Calculated properties

Q: What does r2SCAN + SOC give for TaSrCsO₄ (P2₁/m)?
A: The valence spin splitting is 0.00 meV, the valence spin splitting coefficient α is 0.00 eV Å, the conduction spin splitting is 0.00 meV and the conduction spin splitting coefficient α is 0.00 eV Å.

Task: estimate the r2SCAN + SOC result for SnMgGe₂O₆ (C2/c).
Answer: valence spin splitting 0.00 meV, valence spin splitting coefficient α 0.00 eV Å, conduction spin splitting 0.00 meV and conduction spin splitting coefficient α 0.00 eV Å

Q: What does r2SCAN + SOC give for MgAg₂GeS₄ (I4̄)?
A: The valence spin splitting is 6 meV, the valence spin splitting coefficient α is 0.08 eV Å and the conduction spin splitting is 0.00 meV.

Q: What does r2SCAN + SOC give for TiPbO₃ (Imma)?
A: The valence spin splitting is 0.00 meV, the valence spin splitting coefficient α is 0.00 eV Å, the conduction spin splitting is 0.00 meV and the conduction spin splitting coefficient α is 0.00 eV Å.

Q: What does r2SCAN + SOC give for AlYSe₃ (Cmc2₁)?
A: The valence spin splitting is 0.00 meV, the valence spin splitting coefficient α is 0.07 eV Å, the conduction spin splitting is 0.00 meV and the conduction spin splitting coefficient α is 0.07 eV Å.

Task: estimate the r2SCAN + SOC result for CsCdP3O9 (Pnma).
Answer: valence spin splitting 0.00 meV, valence spin splitting coefficient α 0.00 eV Å, conduction spin splitting 0.00 meV and conduction spin splitting coefficient α 0.00 eV Å

Q: What does r2SCAN + SOC give for ordered Rb₀.₅Na₀.₅NH₂ (Pnma)?
A: The valence spin splitting is 0.00 meV, the valence spin splitting coefficient α is 0.00 eV Å, the conduction spin splitting is 0.00 meV and the conduction spin splitting coefficient α is 0.00 eV Å.

Q: What does r2SCAN + SOC give for C4H7InO5 (Cmcm)?
A: The valence spin splitting is 0.00 meV, the valence spin splitting coefficient α is 0.00 eV Å, the conduction spin splitting is 0.00 meV and the conduction spin splitting coefficient α is 0.00 eV Å.